Calculated properties

Within DFT (r2SCAN), perovskite lanthanum rhodate is found to have an electronic permittivity of 9.74, an ionic permittivity of 11.3, a refractive index of 3.12, a birefringence of 0.101, a reflectance below the gap of 0.265 and an electronic polarisability of 11.1 Å³ per formula unit. Within DFT (r2SCAN), LiAlSi2O6·H2O [P1] is found to have a volume of 11.3 Å³ per atom. WMoTe2Se2 [P3m1] (at 300 kelvin) was studied in r2SCAN+rVV10, where its median free path (heat carriers) equals 120 nm, its median speed (heat carriers) equals 2.3 km/s and its median lifetime (heat carriers) equals 42 ps. TiRh4Zn2Al [P4/mmm] was studied in DFT (r2SCAN), where its plasma energy equals 4.0 eV, its root mean square Fermi speed equals 0.63 ×10⁶ m/s, its states of both spins at Fermi level equals 0.21 per eV per atom, its electron phonon coupling lambda equals 0.10, its transport electron phonon coupling equals 0.10 and its phonon energy below which half of the transport coupling lies equals 20 meV.